Compound, Space group, System, Method, Remark, Volume difference from the pure host crystal per aluminum atom [Å^3]
Ge, Fd-3m, "ordered alloy with Al on 1 of 16 Ge sites, neutral Ge15Al cell of symmetry F-43m", r2SCAN meta-GGA, good to about 1 Å³, 2.6